We ran HSE06-D3(BJ) on r2SCAN+rVV10 geometries on ZrSSe (S-Zr-Se upward) on SnSe₂, AbC CaB stacked heterobilayer (stacking written from the bottom layer up, anion sites capitalized, lattice mismatch fully accommodated by strain) (remark: not checked against measurements) and found that its electrostatic potential step (vacuum above minus below) is -143.9 mV. We ran rev-vdW-DF2 on a HfSe₂-supported SnSSe layer (S-Sn-Se bottom to top) in the registry halfway between AbC AbC and AbC BcA (stacking written from the bottom layer up, anion sites capitalized, lattice mismatch fully accommodated by strain) (remark: not checked against measurements) and found that its electrostatic potential step (vacuum above minus below) is 228.5 mV.